Compound & Symmetry & System & Theory & Electron work function [eV] \\
\hline
Hf5NbFe4 & P4/mmm & (101) surface, 6.1 Å film & hybrid DFT (HSE06) & 3.9 \\